Calculated properties

CdAt2 in I-42d by r2SCAN+rVV10 (remark: doubtful: it includes the strain energy of another functional's geometry) -> formation energy from the elements -0.7 eV per atom
Zr2PdNiCu2In2 in P-4m2 by optPBE-vdW -> average DOS within approximately ±0.2 eV of the Fermi level 0.443 states/eV per atom
Ni₃Au₂CuSn₂ in Pm, #6 by GGA-PBEsol -> mean atomic volume 15 Å3/atom
TaRu₅CoAl₅ in I4̄m2, #119 by r2SCAN meta-GGA -> average DOS within approximately ±0.4 eV of the Fermi level 0.520 states/eV per atom